Within DFT (r2SCAN), Si on La's site next to Si on La's site in hexagonal La2O3 [P-3m1] (charge 0, C1 but nearly Cs symmetry, local vibrational mode: the highest of 6, mainly a stretch of O-Si) is found to have a share of the mode's kinetic energy (on the defect's Si with the shorter distance to its nearest O) of 0.47, a share of the mode's kinetic energy (on an O 1.64 Å from the defect's Si) of 0.38, a share of the mode's kinetic energy (on an O 1.65 Å from the defect's Si) of 0.10 and an angle of the motion from the c axis (for the defect's Si with the shorter distance to its nearest O) of 55 degrees. Within DFT (r2SCAN), the N-N pair (N(i)–N(i)) in wurtzite aluminum nitride [P6_3mc] (charge +1, C1 symmetry, local vibrational mode: the 2nd highest of 3, shared by the defect's N and N) is found to have a share of the mode's kinetic energy (on one of the defect's two N) of 0.62, a share of the mode's kinetic energy (on an N 1.41 Å from the defect's N) of 0.18, a share of the mode's kinetic energy (on the other of the defect's two N) of 0.16, a share of the mode's kinetic energy (on an Al 1.78 Å from the defect's N) of 0.02 and an angle of the motion from the c axis (for one of the defect's two N) of 50 degrees. Be on In's site next to P on In's site in zinc-blende InP [F-43m] (charge -1, Cs symmetry, local vibrational mode: the 11th highest of 13 found about its light atoms, in a phonon gap) was studied in DFT (r2SCAN) (remark: further local modes may be missing; the cell may be too small), where its share of the mode's kinetic energy (on a P 2.26 Å from the defect's Be, the higher in share of 2 such) equals 0.30, its share of the mode's kinetic energy (on a P 2.26 Å from the defect's Be, the lower in share of 2 such) equals 0.15, its share of the mode's kinetic energy (on a P 2.24 Å from the defect's Be, the higher in share of 2 such) equals 0.12, its share of the mode's kinetic energy (on the defect's Be) equals 0.11 and its share of the mode's kinetic energy (on a P 2.24 Å from the defect's Be, the lower in share of 2 such) equals 0.03. The F-O pair (F(S)–O(S)) in 2H-molybdenum disulfide [P6_3/mmc] (2H polytype, at the measured lattice, charge 0, Cs symmetry, local vibrational mode: the highest of 4) was studied in DFT (r2SCAN), where its share of the mode's kinetic energy (on the defect's O) equals 0.77, its share of the mode's kinetic energy (on the defect's F) equals 0.10, its share of the mode's kinetic energy (on a Mo 2.02 Å from the defect's O) equals 0.04, its share of the mode's kinetic energy (on a Mo 2.04 Å from the defect's O) equals 0.03, its share of the mode's kinetic energy (on a Mo 2.05 Å from the defect's O) equals 0.03 and its angle of the motion from the c axis (for the defect's O) equals 4 degrees. Within DFT (r2SCAN), the H-O pair (H(i)–O(i)) in hafnium oxide [Pca2_1] (charge -3, C1 symmetry, local vibrational mode: the 2nd highest of 4) is found to have a share of the mode's kinetic energy (on the defect's H) of 0.97. Within DFT (r2SCAN), the C-vacancy pair (C(As)–V(As)) in cubic aluminum arsenide (charge 0, Cs symmetry, local vibrational mode: the 6th highest of 11 found about its light atoms, mostly of atoms other than the defect's C, in a phonon gap) (remark: the defect has a further local mode, which wasn't calculated) is found to have a share of the mode's kinetic energy (on a nearby Al) of 0.33, a share of the mode's kinetic energy (on an Al 2.04 Å from the defect's C, the highest in share of 3 such) of 0.17, a share of the mode's kinetic energy (on an Al 2.04 Å from the defect's C, the 2nd highest in share of 3 such) of 0.12 and a share of the mode's kinetic energy (on an Al 2.04 Å from the defect's C, the 3rd highest in share of 3 such) of 0.03. The C-C pair (C(i)–C(i)) in cubic diamond (carbon) (charge 0, C1 symmetry, local vibrational mode: the 2nd highest of 5 found about its light atoms) was studied in DFT (r2SCAN) (remark: the defect has a further local mode, which wasn't calculated), where its share of the mode's kinetic energy (on the defect's C with the shorter distance to its nearest C) equals 0.50, its share of the mode's kinetic energy (on a C 1.34 Å from the defect's C) equals 0.21, its share of the mode's kinetic energy (on a C 1.28 Å from the defect's C) equals 0.12, its share of the mode's kinetic energy (on a C 1.37 Å from the defect's C) equals 0.12, its share of the mode's kinetic energy (on a nearby C) equals 0.03 and its angle of the motion from a ⟨111⟩ direction (for the defect's C with the shorter distance to its nearest C) equals 7 degrees. The C-Si pair (C(Al)–Si(Al)) in α-alumina (charge +1, C3 symmetry, local vibrational mode: the only one, 2-fold degenerate) was studied in DFT (r2SCAN), where its share of the mode's kinetic energy (on the defect's C) equals 0.72, its share of the mode's kinetic energy (on an O 1.40 Å from the defect's C, the highest in share of 3 such) equals 0.07, its share of the mode's kinetic energy (on an O 1.40 Å from the defect's C, the 2nd highest in share of 3 such) equals 0.07 and its share of the mode's kinetic energy (on an O 1.40 Å from the defect's C, the 3rd highest in share of 3 such) equals 0.07. Within DFT (r2SCAN), the Mg-H pair (Mg(Ga)–H(i)) in zinc-blende gallium phosphide [F-43m] (charge 0, Cs symmetry, local vibrational mode: the 2nd highest of 6, a bend or wag of H across its bond to P) (remark: the cell may be too small; less sure, as it changed much with one k-point) is found to have a share of the mode's kinetic energy (on the defect's H) of 0.81, a share of the mode's kinetic energy (on a P 1.41 Å from the defect's H) of 0.12, a share of the mode's kinetic energy (on the defect's Mg) of 0.05 and an angle of the motion from a ⟨100⟩ direction (for the defect's H) of 23 degrees. Within DFT (r2SCAN), the Mg-Ti pair (Mg(Si)–Ti(Si)) in 4H-silicon carbide [P6_3mc] (4H polytype, charge -2, C1 symmetry, local vibrational mode: the 2nd highest of 5, mostly of atoms other than the defect's Mg, in a phonon gap) is found to have a share of the mode's kinetic energy (on a C 2.07 Å from the defect's Mg) of 0.19, a share of the mode's kinetic energy (on a nearby C) of 0.16, a share of the mode's kinetic energy (on a C 2.09 Å from the defect's Mg) of 0.09 and a share of the mode's kinetic energy (on a C 2.08 Å from the defect's Mg) of 0.09. Within DFT (r2SCAN), the W-H pair (W(Hf)–H(i)) in HZO [Pc] (polar orthorhombic phase, Hf and Zr in alternate (001) planes, charge +1, C1 symmetry, local vibrational mode: the 2nd highest of 3, a bend or wag of H across its bond to O) is found to have a share of the mode's kinetic energy (on the defect's H) of 0.94 and a share of the mode's kinetic energy (on an O 0.97 Å from the defect's H) of 0.03. Within DFT (r2SCAN), the F-H pair (F(O)–H(i)) in cubic scandium oxide (charge -1, C1 symmetry, local vibrational mode: the 2nd highest of 3) is found to have a share of the mode's kinetic energy (on the defect's H) of 0.97 and an angle of the motion from a ⟨110⟩ direction (for the defect's H) of 4 degrees. A vacancy of Ge next to interstitial H in alpha-quartz GeO2 [P3121] (charge -3, C1 symmetry, local vibrational mode: the highest of 3, mainly a stretch of O-H) was studied in DFT (r2SCAN), where its share of the mode's kinetic energy (on the defect's H) equals 0.91, its share of the mode's kinetic energy (on an O 1.05 Å from the defect's H) equals 0.09 and its angle of the motion from the c axis (for the defect's H) equals 6 degrees. The Si-F pair (Si(Ga)–F(i)) in wurtzite gallium nitride [P6_3mc] (charge 0, Cs symmetry, local vibrational mode: the 5th highest of 10 found about its light atoms, mostly of atoms other than the defect's Si and F) was studied in DFT (r2SCAN) (remark: further local modes may be missing; may lie within the host's longitudinal optical band), where its share of the mode's kinetic energy (on an N 2.34 Å from the defect's F) equals 0.23, its share of the mode's kinetic energy (on an N 1.83 Å from the defect's Si, the higher in share of 2 such) equals 0.19, its share of the mode's kinetic energy (on an N 2.33 Å from the defect's F) equals 0.16, its share of the mode's kinetic energy (on an N 1.83 Å from the defect's Si, the lower in share of 2 such) equals 0.08 and its share of the mode's kinetic energy (on the defect's Si) equals 0.07. Zr on In's site next to interstitial O in bixbyite In2O3 [Ia-3] (charge -1, C1 symmetry, local vibrational mode: the 2nd highest of 5) was studied in DFT (r2SCAN), where its share of the mode's kinetic energy (on an O 2.54 Å from the defect's O) equals 0.35, its share of the mode's kinetic energy (on an O 2.50 Å from the defect's O) equals 0.27, its share of the mode's kinetic energy (on the defect's O) equals 0.11, its share of the mode's kinetic energy (on a nearby O) equals 0.05, its share of the mode's kinetic energy (on an O 2.64 Å from the defect's O) equals 0.04 and its share of the mode's kinetic energy (on an O 2.46 Å from the defect's O) equals 0.03. Within DFT (r2SCAN), the B-Ti pair (B(Si)–Ti(Hf)) in hafnium silicate [I4_1/amd] (charge -1, C2v symmetry, local vibrational mode: the 2nd highest of 4, in a phonon gap) is found to have a share of the mode's kinetic energy (on the defect's B) of 0.48, a share of the mode's kinetic energy (on an O 1.52 Å from the defect's B, the higher in share of 2 such) of 0.08, a share of the mode's kinetic energy (on an O 1.52 Å from the defect's B, the lower in share of 2 such) of 0.08, a share of the mode's kinetic energy (on a nearby O, the higher in share of 2 such) of 0.07, a share of the mode's kinetic energy (on a nearby O, the lower in share of 2 such) of 0.06 and a share of the mode's kinetic energy (on an O 1.48 Å from the defect's B, the higher in share of 2 such) of 0.02. The vacancy-H pair (V(Ga)–H(i)) in cubic gallium antimonide (charge -2, C3v symmetry, local vibrational mode: the 2nd highest of 2, a bend or wag of H across its bond to Sb, 2-fold degenerate) was studied in DFT (r2SCAN) (remark: less sure, as it changed much with one k-point), where its share of the mode's kinetic energy (on the defect's H) equals 0.95. The Al-N pair (Al(Ge)–N(Ge)) in diamond-cubic germanium [Fd-3m] (at the measured lattice, charge 0, C3v symmetry, local vibrational mode: the 4th highest of 4) was studied in DFT (r2SCAN), where its share of the mode's kinetic energy (on the defect's Al) equals 0.51, its share of the mode's kinetic energy (on the defect's N) equals 0.09, its share of the mode's kinetic energy (on a Ge 2.52 Å from the defect's Al, the highest in share of 3 such) equals 0.06, its share of the mode's kinetic energy (on a Ge 2.52 Å from the defect's Al, the 2nd highest in share of 3 such) equals 0.06, its share of the mode's kinetic energy (on a Ge 2.52 Å from the defect's Al, the 3rd highest in share of 3 such) equals 0.06 and its share of the mode's kinetic energy (on a Ge 2.13 Å from the defect's N, the highest in share of 3 such) equals 0.04. Within DFT (r2SCAN), the N-P pair (N(Se)–P(Se)) in 2H-tungsten diselenide (2H polytype, at the measured lattice, charge 0, C1 symmetry, local vibrational mode: the 4th highest of 7) is found to have a share of the mode's kinetic energy (on the defect's P) of 0.86, a share of the mode's kinetic energy (on a W 2.40 Å from the defect's P) of 0.09, a share of the mode's kinetic energy (on a W 2.41 Å from the defect's P) of 0.03 and an angle of the motion from the c axis (for the defect's P) of 38 degrees. Within DFT (r2SCAN), the N-H pair (N(As)–H(i)) in cubic gallium arsenide (charge 0, C3v symmetry, local vibrational mode: the 3rd highest of 4, 2-fold degenerate) is found to have a share of the mode's kinetic energy (on the defect's N) of 0.88, a share of the mode's kinetic energy (on the defect's H) of 0.04, a share of the mode's kinetic energy (on a Ga 2.05 Å from the defect's N, the highest in share of 3 such) of 0.03, a share of the mode's kinetic energy (on a Ga 2.05 Å from the defect's N, the 2nd highest in share of 3 such) of 0.03 and a share of the mode's kinetic energy (on a Ga 2.05 Å from the defect's N, the 3rd highest in share of 3 such) of 0.03. The Ga-N pair (Ga(Sn)–N(O)) in rutile tin dioxide [P4_2/mnm] (charge +4, C1 symmetry, local vibrational mode: the 4th highest of 4 found about its light atoms, in a phonon gap) was studied in DFT (r2SCAN), where its share of the mode's kinetic energy (on an O 1.27 Å from the defect's N) equals 0.23, its share of the mode's kinetic energy (on the defect's N) equals 0.22, its share of the mode's kinetic energy (on a nearby O, the highest in share of 3 such) equals 0.11, its share of the mode's kinetic energy (on an O 1.26 Å from the defect's N) equals 0.09, its share of the mode's kinetic energy (on a nearby O, the 2nd highest in share of 3 such) equals 0.08 and its share of the mode's kinetic energy (on a nearby O, the 3rd highest in share of 3 such) equals 0.07. Within DFT (r2SCAN), the Cl-H pair (Cl(S)–H(i)) in 2H-tungsten disulfide [P6_3/mmc] (2H polytype, at the measured lattice, charge -1, Cs symmetry, local vibrational mode: the 4th highest of 5, mostly of atoms other than the defect's H, in a phonon gap) is found to have a share of the mode's kinetic energy (on a Cl 2.06 Å from the defect's H) of 0.83. Interstitial Na (Na(i)) in silicon-I (charge +1, Td symmetry, local vibrational mode: the only one, mostly of atoms other than the defect's Na, 3-fold degenerate) was studied in DFT (r2SCAN) (remark: may depend on the cell's size and k-points), where its share of the mode's kinetic energy (on a Si 2.51 Å from the defect's Na, the highest in share of 4 such) equals 0.15, its share of the mode's kinetic energy (on a Si 2.51 Å from the defect's Na, the 2nd highest in share of 4 such) equals 0.13, its share of the mode's kinetic energy (on a Si 2.51 Å from the defect's Na, the 3rd highest in share of 4 such) equals 0.09, its share of the mode's kinetic energy (on a Si 2.51 Å from the defect's Na, the 4th highest in share of 4 such) equals 0.08, its share of the mode's kinetic energy (on a nearby Si, the highest in share of 4 such) equals 0.07 and its share of the mode's kinetic energy (on a nearby Si, the 2nd highest in share of 4 such) equals 0.06. Within DFT (r2SCAN), Al on Y's site next to Ge on Y's site in cubic Y2O3 [Ia-3] (charge +1, C1 symmetry, local vibrational mode: the only one found about its light atoms, mostly of atoms other than the defect's Al) (remark: may lie within the host's longitudinal optical band) is found to have a share of the mode's kinetic energy (on an O 1.99 Å from the defect's Al) of 0.03 and a share of the mode's kinetic energy (on the defect's Al) of 0.03. A vacancy of Te next to interstitial H in ZnTe [F-43m] (charge +1, C2v symmetry, local vibrational mode: the 4th highest of 4 found about its light atoms, mostly of atoms other than the defect's H, in a phonon gap) was studied in DFT (r2SCAN), where its share of the mode's kinetic energy (on a Zn 1.79 Å from the defect's H, the higher in share of 2 such) equals 0.18 and its share of the mode's kinetic energy (on a Zn 1.79 Å from the defect's H, the lower in share of 2 such) equals 0.17. Within DFT (r2SCAN), the Si-vacancy pair (Si(Zn)–V(Zn)) in zincite (zinc oxide) (charge 0, C1 symmetry, local vibrational mode: the 5th highest of 5 found about its light atoms, mostly of atoms other than the defect's Si, in a phonon gap) (remark: further local modes may be missing) is found to have a share of the mode's kinetic energy (on an O 1.62 Å from the defect's Si) of 0.26, a share of the mode's kinetic energy (on an O 1.67 Å from the defect's Si, the higher in share of 2 such) of 0.22, a share of the mode's kinetic energy (on an O 1.67 Å from the defect's Si, the lower in share of 2 such) of 0.17, a share of the mode's kinetic energy (on the defect's Si) of 0.07, a share of the mode's kinetic energy (on a nearby Zn, the higher in share of 2 such) of 0.07 and a share of the mode's kinetic energy (on a nearby Zn, the lower in share of 2 such) of 0.07. Within DFT (r2SCAN), the Ca-N pair (Ca(Ga)–N(O)) in beta-gallium oxide [C2/m] (charge +3, at a 6-fold site of Ga and a 3-fold site of O, C1 symmetry, local vibrational mode: the highest of 2) is found to have a share of the mode's kinetic energy (on the defect's N) of 0.57, a share of the mode's kinetic energy (on an O 1.35 Å from the defect's N) of 0.26 and a share of the mode's kinetic energy (on an O 1.37 Å from the defect's N) of 0.16. Within DFT (r2SCAN), the Be-H pair (Be(B)–H(i)) in cubic boron arsenide [F-43m] (charge 0, Cs symmetry, local vibrational mode: the highest of 5, mainly a stretch of Be-H) is found to have a share of the mode's kinetic energy (on the defect's H) of 0.93, a share of the mode's kinetic energy (on the defect's Be) of 0.07 and an angle of the motion from a ⟨100⟩ direction (for the defect's H) of 18 degrees. The Al-B pair (Al(Mg)–B(Mg)) in periclase (magnesium oxide) (charge +2, Cs symmetry, local vibrational mode: the 2nd highest of 4) was studied in DFT (r2SCAN), where its share of the mode's kinetic energy (on the defect's B) equals 0.74, its share of the mode's kinetic energy (on an O 1.41 Å from the defect's B, the highest in share of 3 such) equals 0.14, its share of the mode's kinetic energy (on an O 1.41 Å from the defect's B, the 2nd highest in share of 3 such) equals 0.05, its share of the mode's kinetic energy (on an O 1.41 Å from the defect's B, the 3rd highest in share of 3 such) equals 0.04 and its angle of the motion from a ⟨111⟩ direction (for the defect's B) equals 20 degrees. Within DFT (r2SCAN), the O-F pair (O(F)–F(i)) in cubic calcium fluoride (charge -1, C3v symmetry, local vibrational mode: the 3rd highest of 3, mostly of atoms other than the defect's O and F) (remark: may lie within the host's longitudinal optical band) is found to have a share of the mode's kinetic energy (on an F 2.47 Å from the defect's F, the highest in share of 3 such) of 0.23, a share of the mode's kinetic energy (on an F 2.47 Å from the defect's F, the 2nd highest in share of 3 such) of 0.21, a share of the mode's kinetic energy (on an F 2.57 Å from the defect's F, the highest in share of 3 such) of 0.06, a share of the mode's kinetic energy (on an F 2.47 Å from the defect's F, the 3rd highest in share of 3 such) of 0.05, a share of the mode's kinetic energy (on an F 2.57 Å from the defect's F, the 2nd highest in share of 3 such) of 0.03 and a share of the mode's kinetic energy (on an F 2.57 Å from the defect's F, the 3rd highest in share of 3 such) of 0.03. The vacancy-H pair (V(In)–H(i)) in CuAu-I ordered InGaAs2 [P-4m2] (In and Ga in alternate (001) planes (the real alloy is mostly random), charge -2, Cs symmetry, local vibrational mode: the highest of 3, mainly a stretch of As-H) was studied in DFT (r2SCAN), where its share of the mode's kinetic energy (on the defect's H) equals 0.99 and its angle of the motion from the c axis (for the defect's H) equals 57 degrees. Within DFT (r2SCAN), interstitial H (H(i)) in zirconium silicate [I4_1/amd] (charge +1, C1 symmetry, local vibrational mode: the 4th highest of 4, mostly of atoms other than the defect's H, in a phonon gap) is found to have a share of the mode's kinetic energy (on an O 1.00 Å from the defect's H) of 0.55, a share of the mode's kinetic energy (on a nearby Si) of 0.28 and a share of the mode's kinetic energy (on the defect's H) of 0.08.